{"compound": "dissociation of AlH2F into AlH2 and F in the gas phase", "method": "r2SCAN-D4//ωB97X-D3(BJ)", "remark": "not checked against measurements", "0 K bond dissociation energy [eV]": 6.65}
{"compound": "gas-phase dissociation InCl3(py) → InCl3 + pyridine", "system": "py: pyridine", "method": "PBE0-D3(BJ)//ωB97X-D3(BJ)", "remark": "not checked against measurements", "0 K bond dissociation energy [eV]": 1.40}
{"compound": "dissociation of ZrOI2 into ZrOI and I in the gas phase", "method": "PBE0-D3(BJ)//ωB97X-D3(BJ)", "remark": "not checked against measurements", "0 K bond dissociation energy [eV]": 3.62}
{"compound": "dissociation of HfH2F2 into HfH2F and F in the gas phase", "method": "B2GP-PLYP-D3(BJ)//ωB97X-D3(BJ)", "remark": "not checked against measurements; a structure keeps a stray imaginary mode", "0 K bond dissociation energy [eV]": 7.26}